Computed values

Au<sub>6</sub>CuZn<sub>2</sub> [P-1] / DFT (LDA) (remark: doubtful: it includes the strain energy of another functional's geometry) / mixing energy relative to Au<sub>2</sub>Cu and Au<sub>2</sub>Zn in the C2/m structure: -20.05 meV atom⁻¹